At the PBEsol level, carbon replacing arsenic (CAs) (next to 3 Mg and 1 Sn) in MgSnAs$_2$ [#160] (1 in 14) (remark: doubtful) shows a near-Fermi-level density of states (DOS, window half-width ≈ 0.4 eV) of 0.189 states/eV per atom.

At the r2SCAN level, a neutral Si-on-Ge antisite in Zr2Ti2Si3Ge [P1] (32-atom cell) shows a near-Fermi-level density of states (DOS, window half-width ≈ 0.4 eV) of 0.377 states/eV per atom.

At the PBEsol level, Si$_3$CGe$_2$ [#156] shows a near-Fermi-level density of states (DOS, window half-width ≈ 0.4 eV) of 0.154 states/eV per atom.

At the SCAN level, gallium replacing tin (GaSn) in SnSi$_3$ [#51] (25% Ga) shows a near-Fermi-level density of states (DOS, window half-width ≈ 0.4 eV) of 0.062 states/eV per atom.

At the LAK level, Ni$_3$Te$_4$ [#12] shows a near-Fermi-level density of states (DOS, window half-width ≈ 0.4 eV) of 0.557 states/eV per atom.

At the r2SCAN level, TiTaSi$_4$ [#11] shows a near-Fermi-level density of states (DOS, window half-width ≈ 0.4 eV) of 0.376 states/eV per atom.

According to PBEsol, MgCo$_6$Si$_2$Ge$_4$ [#187] has a near-Fermi-level density of states (DOS, window half-width ≈ 0.4 eV) of 0.523 states/eV per atom.

According to PBE, hcp gold (remark: doubtful) has a near-Fermi-level density of states (DOS, window half-width ≈ 0.4 eV) of 0.301 states/eV per atom.